Simulation summary

formula & symmetry & functional & remark & result \\
\hline
orthorhombic W₄MnSi₂ & Cmme, orthorhombic & r2SCAN & the magnetic order is undecided & largest atomic moment 1.92 μB; magnetisation 0.00 T; size of the spin polarisation at Fermi level 0.00 %; lead of parallel spins over the best other order -1 meV per magnetic atom \\
Li2MgAs2 & P31m & r2SCAN+rVV10 & - & density 3.48 g/cm³; energy above competing phases 184 meV/atom; cohesive energy 2.81 eV/atom; states at Fermi level 0.13 per eV per atom \\
rhombohedral HfTi₄Mn₂ (022̄7) surface & R3̄m, rhombohedral & r2SCAN & - & surface energy 1.70 J/m2 \\
orthorhombic NbRe₂Rh₅ (101) surface & Pmmn, orthorhombic & r2SCAN & - & surface energy 2.85 J/m2 \\
tetragonal GeTa₂O₇ & P4₂/mmc, tetragonal & r2SCAN+rVV10 & - & calculated band gap 2.00 eV \\
trigonal NiGe₃ & P3̄m1, trigonal & r2SCAN & - & density 6.32 g/cm³; energy above competing phases 59 meV/atom; cohesive energy 4.15 eV/atom; states at Fermi level 0.19 per eV per atom \\
tetragonal Mn₂Fe₃NiGe₂ & P4̄m2, tetragonal & r2SCAN & - & energy of formation -0.06 eV/atom \\
Al8Cr3O15 & P2/m & r2SCAN+U & - & density 3.96 g/cm³; energy above competing phases 57 meV/atom \\
triclinic GaCrGeS₅ & P1, triclinic & r2SCAN+rVV10 & - & calculated least direct gap 1.44 eV \\
triclinic Ca₂Bi₂(PO₄)₃Cl & P1, triclinic & r2SCAN & - & volume 14.5 Å³/atom \\
cubic TiMoFe₄ (210) surface & F4̄3m, cubic & r2SCAN & - & surface energy 2.71 J/m2 \\
rhombohedral ZrSbN₃ & R3c, rhombohedral & r2SCAN & - & net moment 0.00 μB/atom \\